Computed values

According to r2SCAN+U, BeF₆Mn (Cc) (species: F2, start: crystal) (remark: the crystal is unstable) has an energy to give off F2 of 2.04 eV per molecule.